DFT results

We ran r2SCAN meta-GGA on TaV2C [Cm, No. 8] and found that its incompressibility is 179 GPa.

We ran r2SCAN meta-GGA on Sc3Au5 [P4/mmm, No. 123] and found that its average vacancy-set energy is 1.22 eV.

When Co8Ni23Os [P4/mmm, No. 123] is calculated with r2SCAN meta-GGA, the average volume per atom is 10.8 Å³ per atom.

We ran r²SCAN+U+rVV10 on Ti4TaO8 [C2/m, No. 12] and found that its E_form is -2.97 eV/atom.